First-principles data

PBE gives rutile HfO₂ (+2% biaxial strain parallel to (001)) a strain normal to the (001) plane of -1.140 %.
PBE predicts that MnFeNi6 (space group P4/mmm) (+1.6% biaxial strain in the (001) plane) has a strain normal to the (001) plane of -1.794 %.